With rSCAN, we obtain for trigonal TiHf2GeC4 in P3m1, No. 156 (remark: doubtful: the cell isn't fully relaxed) a cell volume per atom of 14.2 Å^3/atom.
With r2SCAN-L, we obtain for tetragonal Zn3S2Te in I-4m2, No. 119 (-1.5% uniaxial strain parallel to [001]) a cell volume per atom of 22.3 Å^3/atom.
Calculations on Heusler SnPd2Hf (-1.6% biaxial strain parallel to (001)) with r2SCAN yield a cell volume per atom of 17.7 Å^3/atom.
With LDA, we obtain for InGaAl3P5 in R3m a cell volume per atom of 20.9 Å^3/atom.
With r2SCAN, we obtain for tetragonal Ru3Ta2Sc in P4/mmm, No. 123 a cell volume per atom of 15.9 Å^3/atom.
With vdW-DF3-opt1, we obtain for tetragonal CdAu3Y4 in P4/mmm, No. 123 a cell volume per atom of 23.1 Å^3/atom.
With PET-OMat-S (machine-learned potential), we obtain for Nb2Mo3 in Fmmm a cell volume per atom of 16.7 Å^3/atom.
Calculations on orthorhombic AuPtIrTi in Pmmm, No. 47 with vdW-DF3-opt1 yield a cell volume per atom of 15.2 Å^3/atom.
With r2SCAN+SOC, we obtain for rhombohedral GaPtCaBa in R3m, No. 160 a cell volume per atom of 33.4 Å^3/atom.
With PET-OMAD-S+D3(BJ) (machine-learned potential), we obtain for trigonal Al2Mg2Te4Se in P-3m1, No. 164 (-0.5% uniaxial strain parallel to [1-100]) a cell volume per atom of 26.6 Å^3/atom.
Calculations on rhombohedral ScLa4 in R-3m, No. 166 with HSE03 yield a cell volume per atom of 35.5 Å^3/atom.
With LDA, we obtain for LiAlS2 in I-42d a cell volume per atom of 19.1 Å^3/atom.